With r2SCAN+rVV10, we obtain for a surface Ge atom (bonded to 3 Ge, and to C of the adsorbate; 0.4 Å below the adsorbate-free surface's top heavy atom) beside intact adsorbed dicobalt hexacarbonyl tert-butylacetylene on bare Ge(100) in the p(2×2) buckled-dimer reconstruction (at a coverage of 0.78/nm²) (remark: partly dissociated, with a bond stretched by over 18%) a d$_{min}$(Ge–Ge) of 2.47 Å, a longest Ge–Ge bond of 2.48 Å and an interatomic distance of the Ge-C bond (substrate to adsorbate) of 2.06 Å.